Simulation summary

[r²SCAN] rhombohedral Al₄C₆Nb₃ (R3̄m): density of states within about 0.4 eV of the Fermi level = 0.229 states/eV per atom
[GGA-PBEsol] W4IrRh3Ni16 (P-43m): volume = 11.5 Å³ per atom
[HSE] ScTi2Ga4 (I4/mmm), (101) surface, 16.6 Å film (remark: doubtful: it includes the strain energy of another functional's geometry): surface energy = 1.57 J/m²
[HISS] orthorhombic CdGaNO (Pca2₁): theoretical smallest direct gap = 2.338 eV, hole mass (harmonic mean over directions) = 0.540 m_e